SrNb2C2 in P2/m, +2% biaxial strain in the (010) plane, other dimensions held by BLYP => density of states within about 0.2 eV of the Fermi level 0.595 states/eV per atom, energy relative to the unstrained cell 13.03 meV/atom, mean in-plane stress, positive in tension 5.303 GPa
CuGaCr2Se6 in R3, under uniaxial strain of +1% in the [0001] direction, other dimensions fixed by GGA-PBEsol => density of states within about 0.2 eV of the Fermi level 0.336 states/eV per atom, spin polarisation near the Fermi level 54.95 %, largest spin moment on one atom 2.536 μB, energy relative to the unstrained cell 0.220 meV/atom, uniaxial stress, positive in tension 0.435 GPa
face-centered cubic Pd by LDA (VWN) => density of states within about 0.2 eV of the Fermi level 2.262 states/eV per atom, mean Fermi velocity 2.797 10⁵ m/s
Ti4VCN4 in R3m, under uniaxial strain of +1% in the [0001] direction, other dimensions fixed by GGA-PBE => density of states within about 0.2 eV of the Fermi level 0.478 states/eV per atom, energy relative to the unstrained cell 1.394 meV/atom, uniaxial stress, positive in tension 4.946 GPa
layered LiNiO2 in R-3m, +1.6% biaxial strain in the (0001) plane by GGA-PBEsol => density of states within about 0.2 eV of the Fermi level 0.585 states/eV per atom, mean Fermi velocity 1.592 10⁵ m/s, spin polarisation near the Fermi level 99.83 %, largest spin moment on one atom 0.736 μB, energy relative to the unstrained cell 4.054 meV/atom, mean in-plane stress, positive in tension 5.219 GPa
TaW7 in C2/m, -2.25% biaxial strain in the (001) plane, other dimensions held by BLYP => density of states within about 0.2 eV of the Fermi level 0.417 states/eV per atom
BiTaTe4 in P-6m2, under uniaxial strain of -2.25% in the [11-20] direction, other dimensions fixed by optB88-vdW => density of states within about 0.2 eV of the Fermi level 0.868 states/eV per atom
Hf3ZrC2N2 in Pm by vdW-DF-cx => density of states within about 0.2 eV of the Fermi level 0.246 states/eV per atom
HfZrWN3 in P3m1 by AM05 => density of states within about 0.2 eV of the Fermi level 0.406 states/eV per atom
NbP in P63/mmc, initial structure: wurtzite by RPBE (remark: doubtful) => density of states within about 0.2 eV of the Fermi level 0.534 states/eV per atom, mean Fermi velocity 4.142 10⁵ m/s
CuPt2FeO4 in C2/m by GGA-PBE => density of states within about 0.2 eV of the Fermi level 0.644 states/eV per atom, spin polarisation near the Fermi level -18.22 %, largest spin moment on one atom 1.378 μB
Fe2Pd in I4/mmm by r²SCAN => density of states within about 0.2 eV of the Fermi level 0.798 states/eV per atom, mean Fermi velocity 3.673 10⁵ m/s, spin polarisation near the Fermi level -64.66 %, largest spin moment on one atom 3.003 μB
Co3Ru3Ni2 in Pmm2 by GGA-PBEsol => density of states within about 0.2 eV of the Fermi level 1.342 states/eV per atom, spin polarisation near the Fermi level 2.63 %, largest spin moment on one atom 0.692 μB
PdPtSn8 in C222, under uniaxial strain of +3% in the [100] direction, other dimensions fixed by GGA-PBEsol (remark: doubtful) => density of states within about 0.2 eV of the Fermi level 0.397 states/eV per atom
TiPtS2Se2 in P-3m1, +2% (0001) biaxial strain by GFN1-xTB (tight binding) (remark: doubtful: it relaxed to a cell whose proportions differ from the given one's by over 8%) => density of states within about 0.2 eV of the Fermi level 0.816 states/eV per atom, energy relative to the unstrained cell 4.474 meV/atom, mean in-plane stress, positive in tension 2.028 GPa
VSnTe4 in P3m1 by GGA-PBEsol => density of states within about 0.2 eV of the Fermi level 0.756 states/eV per atom, spin polarisation near the Fermi level 52.09 %, largest spin moment on one atom 1.634 μB